the gas-phase formation of Sn(CH₃)₃Cl and SiH₂ClCH₃ from Sn(CH₃)₄ and SiH₂Cl₂ via ligand exchange was studied in PW6B95-D3(BJ)//ωB97X-D3(BJ) (remark: not checked against measurements), where its heat of reaction ΔH at 298 K equals -44.8 kJ/mol.